Calculated properties

r2SCAN meta-GGA gives W incorporated on the Sc sublattice (WSc) in Sc6Si2C (#225) (site fraction 1/24) an energy of substitution of 1.62 eV.
PET-OMat-S (machine-learned potential) gives Ge incorporated on the C sublattice (GeC) in Hf4SiC2 (#11) (site fraction 1/8) an energy of substitution of 2.43 eV.
PET-MAD-S 1.6 (machine-learned potential) gives Zn substituting for Ag in CaAu10Ag2 (P-1) (1 in 4) an energy of substitution of -0.67 eV.
SevenNet-0 (machine-learned potential) gives Mg incorporated on the Ti sublattice (MgTi) (6-fold site) in Ti2Co (#227) (site fraction 1/16) an energy of substitution of 0.81 eV.
PET-OMat-S (machine-learned potential) predicts that Cu substituting for Cr in Nb6MoCr (I4/mmm) (1 in 4) has an energy of substitution of 0.20 eV.
LAK gives Ru incorporated on the Ge sublattice (RuGe) in D019 Fe3Ge (site fraction 1/6) (remark: doubtful: it includes the strain energy of another functional's geometry) an energy of substitution of 0.83 eV.
GGA-PBEsol gives Zr incorporated on the Hf sublattice (ZrHf) in tetragonal SrHfO3 (#140) (site fraction 1/8) an energy of substitution of 0.25 eV.
r2SCAN meta-GGA gives As incorporated on the Si sublattice (AsSi) in UOs2Si2 (#69) (site fraction 1/16) an energy of substitution of 0.64 eV.
DFT-LDA gives Sn substituting for Al (site 3 of 4) in Ru5Rh2Al7 (P2/m) (1 in 14) (remark: doubtful: it includes the strain energy of another functional's geometry) an energy of substitution of 1.42 eV.
r2SCAN meta-GGA predicts that Ag substituting for In in Ca5In (P4/mmm) (1 in 4) has an energy of substitution of 0.68 eV.
HSE06 hybrid DFT gives Cl incorporated on the Se sublattice (ClSe) in RbAg3Se2 (#164) (site fraction 1/12) an energy of substitution of 0.89 eV.
PET-MAD-S 1.6 (machine-learned potential) predicts that Pd substituting for Nb in A15 Nb3Sn (Pm-3n) (1 in 24) has an energy of substitution of 0.09 eV.
LAK gives Bi incorporated on the Zr sublattice (BiZr) in ZrTiO4 (#13) (site fraction 1/4) (remark: doubtful: it includes the strain energy of another functional's geometry) an energy of substitution of 8.43 eV.
r2SCAN+rVV10 gives Cd incorporated on the Ge sublattice (CdGe) in spinel Mg2GeO4 (site fraction 1/8) an energy of substitution of 6.93 eV.
HSE06 hybrid DFT gives Al incorporated on the Pt sublattice (AlPt) (next to 12 Pt) in Pt7Pd (#225) (site fraction 1/28) an energy of substitution of -3.71 eV.
r2SCAN meta-GGA predicts that Pt incorporated on the Fe sublattice (PtFe) in ZrFeCo4 (#216) (site fraction 1/4) has an energy of substitution of -1.22 eV.
GGA-PBEsol gives Cu substituting for Ge in thortveitite-type Sc2Ge2O7 (C2/m) (1 in 8) an energy of substitution of 6.06 eV.
r2SCAN meta-GGA gives S incorporated on the Sn sublattice (SSn) in cubic antiperovskite Ba3SnO (site fraction 1/7) an energy of substitution of -0.54 eV.
PET-OMat-S (machine-learned potential) gives Ga incorporated on the B sublattice (GaB) in BaPt4B4 (#87) (site fraction 1/12) an energy of substitution of 0.14 eV.
BLYP predicts that Ni incorporated on the Fe sublattice (NiFe) in Sc2FePt (#225) (site fraction 1/8) (remark: doubtful: it includes the strain energy of another functional's geometry) has an energy of substitution of -0.94 eV.
SevenNet-l3i5 (machine-learned potential) gives vanadium incorporated on the Ti sublattice (site 1 of 3) in ZrTi3Pt4Si4 (#6) (site fraction 1/6) an energy of substitution of 1.12 eV.
GGA-PBEsol predicts that Co incorporated on the Si sublattice (CoSi) in Fe2Al3Si (#227) (site fraction 1/4) has an energy of substitution of 1.54 eV.
HSE06 hybrid DFT predicts that Ir incorporated on the Ru sublattice (IrRu) in Ca2La2Ru (#10) (site fraction 1/6) (remark: doubtful: it includes the strain energy of another functional's geometry) has an energy of substitution of -0.98 eV.
GGA-PBEsol predicts that As substituting for O (2-fold site) in CuSiO3 (Pmma) (1 in 24) (remark: not the ground state; doubtful: it includes the strain energy of another functional's geometry) has an energy of substitution of 5.41 eV.
MACE-MPA-0 (machine-learned potential) gives Mo incorporated on the Ti sublattice (MoTi) in Ti3Ir2In3 (#189) (site fraction 1/9) an energy of substitution of 1.70 eV.
PET-MAD-S 1.6 (machine-learned potential) gives Sn incorporated on the Ga sublattice (SnGa) (site 5 of 6) in In2Ga6P7As (#160) (site fraction 1/18) an energy of substitution of 1.08 eV.
PET-OMat-S (machine-learned potential) gives Nb incorporated on the Ti sublattice (NbTi) (3-fold site) in Ti2W2C3 (#160) (site fraction 1/8) an energy of substitution of 0.37 eV.
DFT-LDA predicts that Bi incorporated on the Te sublattice (Bi_{Te}) (site 6 of 7) in Mo3VSeTe7 (#156) (site fraction 1/21) (remark: doubtful: it includes the strain energy of another functional's geometry) has an energy of substitution of 1.23 eV.
HSE06 hybrid DFT gives Ti incorporated on the Al sublattice (TiAl) (site 2 of 2) in CaAl2O4 (#11) (site fraction 1/16) an energy of substitution of 0.95 eV.
HSE06 hybrid DFT gives As incorporated on the Zn sublattice (AsZn) in Cu2ZnSiSe4 (#31) (site fraction 1/4) an energy of substitution of 3.07 eV.
GGA-PBEsol gives Fe incorporated on the Rh sublattice (FeRh) in NbRhNi4 (#216) (site fraction 1/4) an energy of substitution of 0.73 eV.
r2SCAN meta-GGA predicts that Ba incorporated on the Rb sublattice (BaRb) (10-fold site) in Rb5CoTeO2 (#123) (site fraction 1/20) has an energy of substitution of -0.18 eV.